First-principles data

Q: What does DFT-HSE06 give for C substituting for O in magnesium oxide MgO (charge +2, spin 1, about C2v symmetry, nucleus: Mg with 6 O at 2.02 to 2.38 Å, 3.18 Å from the atom with the most spin, mean of 2 alike) (remark: this charge is never the stable one; the isotropic part lacks core polarization)?
A: The ²⁵Mg A-tensor eigenvalue closest to zero is -0.56 MHz, the ²⁵Mg principal hyperfine coupling constant of intermediate magnitude is -0.60 MHz and the magnesium-25 hyperfine interaction along the principal axis of strongest coupling is -1.19 MHz.